When a Ni atom (bonded to 4 C, and to 3 Ru of the surface) of intact adsorbed NiCp2 on bare (0001)-oriented ruthenium surface (θ = 0.99 nm⁻²) is calculated with r2SCAN ΔSCF on r2SCAN+rVV10 geometries (remark: not checked against measurements; partly dissociated, with a bond stretched by over 18%; less sure for a transition metal in a compound), the shift in Ni 2p3/2 core ionisation energy (binding energy plus adsorbate-free surface work function) relative to nickel attached to 4 C in Ni(CO)4 gas is -4.23 eV, the nickel 2p3/2 chemical shift (initial-state part, relative to nickel bonded to 4 C in Ni(CO)4 vapour, after adding the work function of the surface without adsorbates) is -1.47 eV and the final-state (FS) term of the Ni 2p3/2 CLS (ref. Ni bound to 4 C in Ni(CO)4 gas, adsorbate-free surface WF added) is -2.76 eV.
When a surface Ni atom (bonded to 5 Si, and to I of the adsorbate; 0.1 Å above the adsorbate-free surface's top heavy atom) beside reacted TiI4 (split into I2Ti (on Ni and Si), I (on Si) and I (on Ni)) on pristine NiSi(010) in the Pnma setting with b as the smallest lattice parameter (θ = 0.89 nm⁻²) is calculated with r2SCAN ΔSCF on r2SCAN+rVV10 geometries (remark: its lab check passed, but had no case like this; the thin slab distorts; the surface is metastable, as it has a lower form; other products may be lower), the nickel 2p3/2 core-electron binding energy shift (ΔCEBE) from the same level in the substrate is -0.91 eV, the Ni 2p3/2 CLS in the initial-state approximation, relative to the substrate peak is -0.66 eV and the final-state (screening) contribution to the Ni 2p3/2 binding energy shift from the substrate line is -0.25 eV.
We ran RPBE ΔSCF on r2SCAN+rVV10 geometries on a surface Ni atom (bonded to H and 9 Ni, and to S of the adsorbate; 0.1 Å above the adsorbate-free surface's top heavy atom) beside reacted EtSH (split into C2H5S (on Ni) and H (on Ni)) on bare (111)-oriented nickel surface (θ = 1.20 nm⁻²) (remark: its lab check passed, but had no case like this; other products may be lower; about the mean of a spin-split line) and found that its nickel 2p3/2 core-electron binding energy shift (ΔCEBE) from the same level in the substrate is 0.26 eV.